DFT results

* Nb3S5Se3Ti (space group No. 156): r2SCAN+rVV10 heat of formation -1.23 eV/atom
* Ag2Hf2ScY (space group No. 2): PBEsol heat of formation -0.14 eV/atom
* CsScS2 (space group R-3m): LDA heat of formation -1.90 eV/atom
* InLiPtTi (space group No. 216): PBEsol heat of formation -0.69 eV/atom
* I2Pb2Te (space group No. 166): optB88-vdW heat of formation -0.80 eV/atom
* As8Ni3Pt (space group No. 148): PBEsol heat of formation -0.34 eV/atom
* K2InH5 (space group P4/mmm): N12 heat of formation 0.09 eV/atom
* AuPtSi4Sr2Zn2 (space group No. 21): PET-OMat-S (machine-learned potential) heat of formation -0.52 eV/atom